Calculated properties

Crystal	Case	Theory	Remark	Result
hydroxylated m-HfO2(001) with 7.6 bridging OH per nm²	reaction O-H* + O-InMe2* → (O)2InMe* + CH4 (later ligand exchange; following O-H* + InMe3 → O-InMe2* + CH4; the grafted In is bonded to two O of the surface), 1.06 nm² cell	HSE06-D3(BJ)//r²SCAN+rVV10	r2SCAN+rVV10 missed its lab check on barriers	activation energy 1.20 eV; activation barrier for the reverse reaction, starting from the adsorbed products 1.45 eV
GaN (000-1) face covered with adsorbed hydrogen	reaction Zn(C2H5)2(g) + H* → ZnC2H5* + C2H6(g) (exchange with a surface group; the molecule's C atom bonds to the surface group's H atom, and the rest of the molecule stays on the surface) at a surface N atom, H on three top atoms in four, 1.05 nm² cell	rev-vdW-DF2//r²SCAN+rVV10	not checked against measurements	surface reaction barrier from the adsorbed reactant, E_act 1.03 eV; ETS relative to separated reactants 0.07 eV; Ea,rev (from adsorbed products) 1.04 eV; overall energy barrier including desorption (largest rise from any state to a later one) 1.03 eV
otherwise clean silicon(001)-2×1 with one germanium atom in the nearest like top site not bonded to the site	reaction SiH2Cl* → SiH2* + Cl* (decomposition of an adsorbed fragment; the group's Cl moves to a surface Si atom that is three or more bonds from its site, and its Si atom bonds to a surface Si atom that is two bonds from its site) at the two atoms of one dimer (Si-SiH2Cl and Si-Cl), 2.36 nm² cell	RPBE//r²SCAN+rVV10	r2SCAN+rVV10 missed its lab check on barriers; a state with two lone dangling bonds may have a lower, spin-polarized form; the reference surface relaxed to a lower form	activation barrier 0.69 eV; activation energy for the back reaction 0.97 eV
otherwise unpassivated InP(110) surface	reaction C2H5* + H* → C2H6(g) (recombinative desorption) at two top atoms that face each other across a trough (In-C2H5 and P-H), 1.47 nm² cell	HSE06-D3(BJ)//r²SCAN+rVV10	r2SCAN+rVV10 missed its lab check on barriers	activation barrier 1.07 eV; Ea,rev (from adsorbed products) 1.83 eV
sphalerite-type ZnS(110), clean surface	etch step *Zn + *SH + HBr(g) → *Zn-Br + H2S(g) (HBr turning SH into H2S; once the site has reacted with 1 HBr), 1.22 nm² cell	ωB97M-V//r²SCAN+rVV10	not checked against measurements; a higher saddle may lie on the way; a lower path may exist; the barrier may be largely the molecule's release from another site; the saddle may be that of another motion	forward activation barrier starting from the adsorbed reactant 0.73 eV; transition state energy with respect to the separated reactants 0.28 eV; reverse activation barrier relative to the adsorbed products 1.55 eV; overall barrier including desorption (largest rise from any state to a later one) 0.96 eV
β-Si3N4(0001) with 6.0 NH2 and 6.0 NH per nm²	etch step (*N)2(*NH)SiF + HF(g) → (*N)2SiF2···*NH2 (HF adding across the Si-N back bond (to *NH), with a neighbouring group of the surface as the proton's relay), 1.50 nm² cell	rev-vdW-DF2//r²SCAN+rVV10	r2SCAN+rVV10 missed its lab check on barriers; a higher saddle may lie on the way; other bonds change too	forward activation barrier starting from the adsorbed reactant 1.32 eV; transition state energy with respect to the separated reactants 0.58 eV
rutile-structured GeO2 (110) surface without adsorbates	etch step CF3I(g) → CF3 (on 1 O) + I (on 1 Ge) (CF3I breaking its C-I bond), 1.07 nm² cell	rev-vdW-DF2//r²SCAN+rVV10	not checked against measurements; sensitive to the slab's thickness	E(TS) − E(adsorbed reactants) 1.68 eV; TS energy relative to isolated reactants 1.00 eV; energy barrier for the reverse reaction 2.56 eV; overall reaction barrier, taken as the greatest climb from any state to one after it 1.68 eV
2×1-reconstructed Si(001) with rebonded SB steps, otherwise H-terminated	reaction In(CH3)3(g) → In(CH3)2* + CH3* (dissociative adsorption) at two neighbouring rebonded atoms at a step's foot (bare Si and bare Si), 4.73 nm² cell	rev-vdW-DF2//r²SCAN+rVV10	r2SCAN+rVV10 missed its lab check on barriers; a barrierless path may exist; a lower path may exist	surface reaction barrier from the adsorbed reactant, E_act 0.25 eV; ETS relative to separated reactants -0.57 eV; activation energy for the back reaction 2.65 eV; effective energy barrier (largest climb from any state to any later state on the path) 0.25 eV
otherwise H-saturated Ge(110)	reaction I* + H* → HI(g) (recombinative desorption) at two top atoms that face each other across a trough (Ge-I and Sn-H), 1.36 nm² cell	r²SCAN+rVV10	this method missed its lab check on barriers; no saddle was found	activation barrier 2.32 eV
clean W(110)	reaction CCTBA → CO* + C11H10Co2O5* (dissociative adsorption), 1.13 nm² cell	RPBE//r²SCAN+rVV10	r2SCAN+rVV10 missed its lab check on barriers; a higher saddle may lie on the way; the saddle may be that of another motion	surface reaction barrier from the adsorbed reactant, E_act 2.29 eV; ETS relative to separated reactants -1.59 eV; activation energy for the back reaction 0.48 eV
amorphous SiO2 surface with an OH density of 4.1 nm⁻²	reaction O-H* + O-SiH2(NHtBu)* → (O)2SiH2* + tBuNH2 (later ligand exchange; following O-H* + SiH2(NHtBu)2 → O-SiH2(NHtBu)* + tBuNH2; the grafted Si is bonded to one O of the surface), 1.45 nm² cell	RPBE//r²SCAN+rVV10	r2SCAN+rVV10 missed its lab check on barriers; may be largely strain; one patch of a glass that a learned potential made	Ea, largest rise from a local minimum to a saddle point 0.68 eV
otherwise unpassivated InSb(110) surface	reaction H* + H* → H2(g) (recombinative desorption) at two top atoms that face each other across a trough (In-H and Sb-H), 1.80 nm² cell	rev-vdW-DF2//r²SCAN+rVV10	r2SCAN+rVV10 missed its lab check on barriers	activation barrier 0.47 eV; Ea,rev (from adsorbed products) 1.23 eV
otherwise H-covered diamond(001)-2×1	reaction H(g) + F* → HF(g) (abstraction by a radical) at a surface C atom, a neighbouring C bears H, 1.01 nm² cell	ωB97M-V//r²SCAN+rVV10 with a CCSD(T) cluster correction	r2SCAN+rVV10 missed its lab check on barriers	surface reaction barrier from the adsorbed reactant, E_act 1.28 eV; ETS relative to separated reactants 1.28 eV; Ea,rev (from adsorbed products) 2.33 eV; overall energy barrier including desorption (largest rise from any state to a later one) 1.28 eV
clean Ge(111)-2×2 adatom surface	reaction GaCl3(g) → GaCl2* + Cl* (dissociative adsorption; GaCl2 goes to the Ge rest atom and Cl to the Ge adatom) at an adatom and the nearest rest atom (bare Ge and bare Ge), 1.66 nm² cell	HSE06-D3(BJ)//r²SCAN+rVV10	r2SCAN+rVV10 missed its lab check on barriers	surface reaction barrier from the adsorbed reactant, E_act 0.33 eV; ETS relative to separated reactants -1.69 eV; activation energy for the back reaction 0.05 eV
amorphous Ta2O5 surface with an OH density of 4.7 nm⁻²	reaction O-Hf(NMe2)3* + H2O → O-Hf(NMe2)2(OH)* + HNMe2 (co-reactant's ligand exchange; following O-H* + Hf(NMe2)4 → O-Hf(NMe2)3* + HNMe2; the grafted Hf is bonded to one O and one OH of the surface), 1.27 nm² cell	r²SCAN+rVV10	this method missed its lab check on barriers; a barrierless path may exist; a lower path may exist; one patch of a glass that a learned potential made; the starting surface has a lower form	surface reaction barrier from the adsorbed reactant, E_act 0.01 eV; ETS relative to separated reactants -0.78 eV
hydroxylated rutile SnO2(110), with 4.7 terminal OH and 4.7 bridging OH per nm²	reaction O-H* + SnMe(NMe2)3 → O-Sn(NMe2)3* + CH4 (first ligand exchange), 1.29 nm² cell	HSE06-D3(BJ)//r²SCAN+rVV10	r2SCAN+rVV10 missed its lab check on barriers; a barrierless path may exist; a lower path may exist; charge probably enters the slab's conduction band, so it's sensitive to the k-mesh and method; sensitive to the slab's thickness	surface reaction barrier from the adsorbed reactant, E_act 1.43 eV; overall energy barrier including desorption (largest rise from any state to a later one) 1.43 eV
LiF(100)	ligand transfer F* + SiCl4 → Cl* + SiFCl3, which hands Cl to a top Li atom (originally bonded to 5 F), 1.18 nm² cell	ωB97M-V//r²SCAN+rVV10	r2SCAN+rVV10 missed its lab check on barriers; a higher saddle may lie on the way; a lower path may exist; the saddle covers only a later part of the step	forward activation barrier starting from the adsorbed reactant 0.98 eV; transition state energy with respect to the separated reactants 0.59 eV; overall barrier including desorption (largest rise from any state to a later one) 0.98 eV
hydroxylated (1-102) surface of α-Al2O3, with terminal and bridging OH at 4.1 and 4.1 nm⁻² respectively	etch step *Al + *OH + HF(g) + H2O(g) → *Al-F + H2O(g) + H2O(g) (HF turning OH into H2O, with H2O as the proton's relay), 1.22 nm² cell	rev-vdW-DF2//r²SCAN+rVV10	not checked against measurements; a higher saddle may lie on the way; the barrier may be largely the molecule's release from another site; the saddle covers only a later part of the step	E(TS) − E(adsorbed reactants) 0.78 eV; TS energy relative to isolated reactants -1.76 eV; overall energy barrier (largest increase from any state to a subsequent one, including desorption) 3.44 eV
bare Cu2O(111)	reaction WF6 → WF5* + F* (dissociative adsorption), 1.24 nm² cell	HSE06-D3(BJ)//r²SCAN+rVV10	r2SCAN+rVV10 missed its lab check on barriers; other bonds change too	E(TS) − E(adsorbed reactants) 0.30 eV; overall Ea (max. rise from any state to a later state) 0.30 eV
amorphous Si2N2O with surface concentrations [NH2] = 1.7 nm⁻², [OH] = 3.4 nm⁻² and [NH] = 3.4 nm⁻²	etch step (*NH)2(*O)Si(OH) + H2O(g) + H2O(g) → (*NH)(*O)Si(OH)2 + *NH2 + H2O(g) (H2O breaking the Si-N back bond, with a second H2O as the proton's relay), at the Si that starts bonded to O at 1.62, O at 1.66, N at 1.70 and N at 1.73 Å, whose 1.73 Å bond breaks, 1.18 nm² cell	r²SCAN+rVV10	this method missed its lab check on barriers; its edge-sharing tetrahedra may be unusually reactive; one patch of a glass that a learned potential made; one site of one small amorphous model; the surface is metastable, as it has a lower form	E(TS) − E(adsorbed reactants) 1.37 eV; TS energy relative to isolated reactants -0.12 eV; Ea,rev (from adsorbed products) 1.50 eV
bare bixbyite Y2O3(111)	etch step *OH + *OH → *O + H2O(g) (H2O forming from OH and a neighbouring OH; once the site has reacted with 2 HBr), 1.94 nm² cell	rev-vdW-DF2//r²SCAN+rVV10	not checked against measurements; the initial surface may have a lower form; the saddle may be that of another motion	energy barrier 2.06 eV; Ea,rev (from adsorbed products) 0.08 eV
ScF3(100) at its sixfold site	ligand transfer F* + TiCl4 → Cl* + TiFCl3, which hands Cl to a top Sc atom (originally bonded to 6 F), 1.62 nm² cell	RPBE//r²SCAN+rVV10	r2SCAN+rVV10 missed its lab check on barriers; a higher saddle may lie on the way; a lower path may exist	forward activation barrier starting from the adsorbed reactant 0.35 eV; transition state energy with respect to the separated reactants 0.40 eV; reverse activation barrier relative to the adsorbed products 0.10 eV
As2Se3 glass	reaction As-As + H2 → As-H + H-As of one molecule with one As-As bond, at the bond with the lowest transition state found	PBE0-D3(BJ) on r²SCAN+rVV10 geometries	barely checked against measurements; a learned potential made the glass; probably about 0.2 eV too low, to judge by coupled cluster on molecules	E_act with respect to the molecule's most favorable state next to the bond 1.72 eV
LaF3 surface with (0001) orientation	ligand transfer F* + GeCl4 → Cl* + GeFCl3, which hands Cl to a top La atom (originally bonded to 9 F), 1.33 nm² cell	r²SCAN+rVV10	this method missed its lab check on barriers; other bonds change too; the saddle may be that of another motion	forward activation barrier starting from the adsorbed reactant 0.66 eV; transition state energy with respect to the separated reactants -0.04 eV; Ea,rev (from an intermediate) 1.00 eV; overall barrier including desorption (largest rise from any state to a later one) 0.96 eV